the oxidation of the Si–Ge bond in the SiGe cluster model SiH(OH)₂-GeH₃ by HO₂⁻ in water (pathway other than the lowest located, oxidation via two or more elementary steps, 3 additional waters treated explicitly, 1 molar etchant) was studied in r2SCAN-D4/SMD//B3LYP-D4 (remark: this method missed its lab check; ωB97M-V's barriers for Ge and SiGe are far above those from measured etch rates), where its Gibbs energy barrier at 25 °C (largest rise from the reactants or any minimum reached first) equals 41.5 kJ/mol.
In–As bond cleavage in In(OH)₂(H₂O)-AsH₂ (a cluster model of InAs) by HF in aqueous solution (3 additional explicit water molecules, 1 M etchant, alternative to the lowest pathway found, incoming group binds to the metal first) was studied in PBE0-D3(BJ)/SMD//B3LYP-D4 (remark: this method missed its lab check; the metal has fewer neighbors than in many solids, so may react far more easily than its film; the metal may hold too few waters; ωB97M-V's barriers on metals are below measured ones), where its Gibbs energy barrier at 25 °C (largest rise from the reactants or any minimum reached first) equals 93.2 kJ/mol.
Within PBE0-D3(BJ)/SMD//B3LYP-D4, aqueous-phase Ge–H bond breaking induced by HF₂⁻ in the Ge(SiH₃)₂F–H cluster representing SiGe (adduct-free direct pathway, 1 M etchant, 3 added explicit waters) (remark: this method missed its lab check; ωB97M-V's barriers for Ge and SiGe are far above those from measured etch rates) is found to have a Gibbs energy barrier at 25 °C (largest rise from the reactants or any minimum reached first) of 120.7 kJ/mol and a log10 of the Eyring rate per bond in s⁻¹ (25 °C, 1 mol/L of etchant) of -8.4.
the aqueous cleavage of the Si-O bond of Si(OH)3-OH by HF with acetic acid (3 additional explicit water molecules, 1 M preassociated etchant, associative pathway) was studied in r2SCAN-D4/SMD//B3LYP-D4 (remark: this method missed its lab check), where its Gibbs energy barrier at 25 °C (largest rise from the reactants or any minimum reached first) equals 39.1 kJ/mol and its log10 of the Eyring rate per bond in s⁻¹ (25 °C, 1 mol/L of preassociated etchant) equals 5.9.
the aqueous cleavage of the Ga-As bond of Ga(OH)2(H2O)-AsH2 (a cluster model of GaAs) by H2SO4 (3 further explicit waters, etchant at 1 mol/L, its parts already together, a path on which the metal first binds the new group) was studied in ωB97M-V/SMD//B3LYP-D4 (remark: this method missed its lab check; the metal has fewer neighbors than in many solids, so may react far more easily than its film; the metal may hold too few waters; ωB97M-V's barriers on metals are below measured ones), where its Gibbs energy barrier at 25 °C (largest rise from the reactants or any minimum reached first, even off the path) equals 71.2 kJ/mol and its log10 of the Eyring rate per bond in s⁻¹ (25 °C, 1 mol/L of preassociated etchant) equals 0.3.
Within PBE0-D3(BJ)/SMD//B3LYP-D4, aqueous Ge-Si scission with F⁻ as the etching species (GeF₃-SiH₃ cluster for SiGe) (1 M etchant, 3 more waters treated explicitly, associative channel) (remark: this method missed its lab check; ωB97M-V's barriers for Ge and SiGe are far above those from measured etch rates) is found to have a Gibbs energy barrier at 25 °C (largest rise from the reactants or any minimum reached first) of 150.0 kJ/mol and a log10 of the Eyring rate per bond in s⁻¹ (25 °C, 1 mol/L of etchant) of -13.5.
Within LC-ωPBE-D3(BJ)/SMD//B3LYP-D4, the aqueous-phase oxidation of SiH₃-SnH₃ (a model cluster for SiGeSn) with H₂O₂ at the Si-Sn bond (multistep oxidation in 1 M etchant with 3 extra explicit solvent waters) (remark: this method missed its lab check) is found to have a Gibbs energy barrier at 25 °C (largest rise from the reactants or any minimum reached first) of 150.5 kJ/mol and a log10 of the Eyring rate per bond in s⁻¹ (25 °C, 1 mol/L of etchant) of -13.6.
Within PBE0-D3(BJ)/SMD//B3LYP-D4, HF attack on Si(CH₂SiH₃)(OH)₂-CH₂SiH₃ (a cluster representing SiC or SiCO) in water leading to Si–C cleavage (1 M etchant, 3 more waters treated explicitly, direct channel with no intermediate adduct, distinct from the lowest-lying path found) (remark: this method missed its lab check; rough, as a constrained structure stands in for a saddle) is found to have a Gibbs energy barrier at 25 °C (largest rise from the reactants or any minimum reached first) of 165.8 kJ/mol.